Ga2Sr3O6 (space group I4/mmm, tetragonal) / r2SCAN+rVV10 / Wulff shape elongation: 1 / flatness of the equilibrium crystal shape: 1.14 / proportion of the equilibrium particle surface occupied by the dominant facet type: 35 % / Wulff-averaged surface energy: 1.09 J m-2 / E_f of a 5 nm nanoparticle: -2.599 eV atom⁻¹ / equilibrium crystal shape (ECS) sphericity Ψ: 0.92
TiVC2 (space group P63/mmc) / DFT-r2SCAN / Wulff shape elongation: 1.32 / flatness of the equilibrium crystal shape: 1 / Wulff-averaged surface energy: 2.36 J m-2 / E_f of a 5 nm nanoparticle: -0.526 eV atom⁻¹
CsTaO3 (space group P21/c) / r2SCAN+rVV10 / Wulff shape elongation: 2.03 / flatness of the equilibrium crystal shape: 1.05 / proportion of the equilibrium particle surface occupied by the dominant facet type: 41 % / Wulff-averaged surface energy: 0.49 J m-2 / E_f of a 5 nm nanoparticle: -2.810 eV atom⁻¹ / equilibrium crystal shape (ECS) sphericity Ψ: 0.86
GaFe6Sb3 (space group R3m, rhombohedral) / DFT-r2SCAN / Wulff shape elongation: 1 / flatness of the equilibrium crystal shape: 1.44 / proportion of the equilibrium particle surface occupied by the dominant facet type: 52 % / Wulff-averaged surface energy: 0.72 J m-2 / E_f of a 5 nm nanoparticle: 0.162 eV atom⁻¹ / equilibrium crystal shape (ECS) sphericity Ψ: 0.86